MnK$_{2}$I$_{5}$Br (space group I4mm, No. 107), in the unit cell of Rb$_{2}$MnI$_{5}$Br by r²SCAN (remark: without LO-TO splitting) → highest-frequency Γ mode without LO–TO splitting 239 cm⁻¹